With r2SCAN, we obtain for RbPdAlF6 [Pnma] (at 300 K) a frequency below which heat is carried in 100 nm grains (50%) of 204 cm-1 and a frequency below which heat is carried in 100 nm grains (90%) of 557 cm-1. Calculations on BiSe2 [No. 12] (at 300 K) with r²SCAN+rVV10 yield a median speed (heat carriers along the worst direction) of 1.0 km/s and a median lifetime (heat carriers along the worst direction) of 21 ps. Calculations on holes in La2Ag2O2TeSe [P4mm] with HSE06 + spin-orbit coupling yield a highest power factor over relaxation time (with a coefficient of at least 100 microvolt per K, 300 K) of 3.9 ×10¹⁰ W/(m K² s) and a highest power factor over relaxation time (with a coefficient of at least 100 microvolt per K, 600 K) of 21 ×10¹⁰ W/(m K² s). Calculations on negative charge carriers (e⁻) in Mo2Sr3N6 [No. 44] with r²SCAN + spin-orbit coupling yield a Seebeck coefficient at 300 K (doping 1e+18 per cm³) of -520 μV/K, a Seebeck coefficient at 300 K (doping 1e+19 per cm³) of -322 μV/K, a Seebeck coefficient at 300 K (doping 1e+20 per cm³) of -131 μV/K and a Seebeck coefficient at 300 K (doping 1e+21 per cm³) of -40 μV/K. Calculations on HgCdTe2 [Pnma] with r²SCAN+rVV10 (remark: without LO-TO splitting) yield a highest zone-center phonon frequency of 182 cm⁻¹. Calculations on AlMnSi [No. 62] with r2SCAN yield a rms displacement along one axis at 0 K (Mn) of 0.035 Å, a rms displacement along one axis at 0 K (Al) of 0.045 Å and a rms displacement along one axis at 0 K (Si) of 0.046 Å. Calculations on CsNa3P4O12·4H2O [No. 44] with r2SCAN (remark: without LO-TO splitting) yield a highest zone-center phonon frequency of 3649 cm⁻¹. With HSE06 + spin-orbit coupling, we obtain for holes in GaNbO4 [Pnc2] a Seebeck coefficient at 300 K (doping 1e+18 per cm³) of 685 μV/K, a Seebeck coefficient at 300 K (doping 1e+19 per cm³) of 487 μV/K, a Seebeck coefficient at 300 K (doping 1e+20 per cm³) of 289 μV/K and a Seebeck coefficient at 300 K (doping 1e+21 per cm³) of 99 μV/K. With r²SCAN+rVV10 and r²SCAN, we obtain for BaYAuTe3 [Cmcm] a strongest infrared line of 121 cm-1, a strongest infrared line's intensity of 403 km/mol, a total infrared intensity of 1180 km/mol and a highest polar longitudinal frequency of 180 cm-1. With r2SCAN, we obtain for MgZnO2 [I-42d] a mean phonon frequency (Mg) of 362 cm-1, a mean phonon frequency (Zn) of 185 cm-1 and a mean phonon frequency (O) of 453 cm-1. With r²SCAN + spin-orbit coupling, we obtain for holes in C2H3AgN4 [No. 15] a Seebeck coefficient at 300 K (doping 1e+18 per cm³) of 719 μV/K, a Seebeck coefficient at 300 K (doping 1e+19 per cm³) of 520 μV/K, a Seebeck coefficient at 300 K (doping 1e+20 per cm³) of 322 μV/K and a Seebeck coefficient at 300 K (doping 1e+21 per cm³) of 123 μV/K. Calculations on holes in Ba2ZnBiAs [P21/m] with HSE06 + spin-orbit coupling yield a Seebeck coefficient at 300 K (doping 1e+18 per cm³) of 308 μV/K, a Seebeck coefficient at 300 K (doping 1e+19 per cm³) of 139 μV/K and a Seebeck coefficient at 300 K (doping 1e+20 per cm³) of 51 μV/K.